With PBEsol ΔSCF on r2SCAN+rVV10 geometries, we obtain for a C atom (bonded to 2 C and O) of intact adsorbed hexafluoroacetylacetone (enol) on a-HfO₂ (6.7 F/nm²) (adsorbed at an areal density of 0.84/nm²) (remark: its lab check passed, but had no case like this; one small patch, and a learned potential made the glass; the surface is metastable, as it has a lower form; a bond of the surface opens) an E_B(C 1s) (adsorbate-free surface E_vac = 0, calibrated to one experimental line) of 292.70 eV.